Computed values

Formula & System & Functional & Remark & Result \\
\hline
β-Si$_3$N$_4$(0001) with NH$_2$ at 6.0 × 10¹⁴ cm⁻² and NH at 6.0 × 10¹⁴ cm⁻² & reaction N-AlMe(NH2)* + NH3 → N-Al(NH2)2* + CH4 (co-reactant's ligand exchange; following N-H* + AlMe3 → N-AlMe2* + CH4 and then N-AlMe2* + NH3 → N-AlMe(NH2)* + CH4; the grafted Al is bonded to one N and two NH2 of the surface), 1.50 nm² surface cell & HSE06-D3(BJ)//r2SCAN+rVV10 & - & calculated band gap of the thin slab before the reaction step (surface states included) 4.22 eV; position of the slab's highest filled level on the vacuum scale prior to the reaction step -5.14 eV; energy of the slab's lowest unoccupied state relative to the vacuum level before reaction -0.93 eV; calculated final-state band gap E$_g$ of the thin slab (with surface states, without any gas-phase product) 4.19 eV; vacuum-aligned highest occupied eigenvalue of the slab in the final state without any gas-phase product -5.02 eV; E$_{LUMO}$ of the reacted slab vs. vacuum (any gas-phase product removed) -0.83 eV \\
trimethylsilylated amorphous SiO$_2$ (2.1 OSi(CH3)3 nm⁻², 2.1 OH nm⁻²) & etch step (*O)3Si(OSi(CH3)3) + HF(g) + H2O(g) → (*O)3SiF + H2O(g) + Si(CH3)3(OH)(g) (HF replacing OSi(CH3)3, with H2O as the proton's relay), reacting Si initially has O nearest neighbors at 1.59, 1.61, 1.65 and 1.65 Å and loses its bond to the one at 1.59 Å, 1.45 nm² cell & HSE06-D3(BJ)//r2SCAN+rVV10 & one patch of a glass that a learned potential made; one site of one small amorphous model & calculated initial thin-slab band gap including surface states 6.50 eV; vacuum-referenced highest occupied eigenvalue of the slab prior to the step -7.68 eV; slab LUMO energy vs. vacuum before the reaction step -1.18 eV \\